compound	functional	lattice relaxation energy for the first electron [eV]	optical ionization energy of the first trapped electron [eV]
vacancy on a fourfold site neighboring Ti in HfO2 for Δμ(O) = −3 eV	r2SCAN (Freysoldt)	1.07	3.11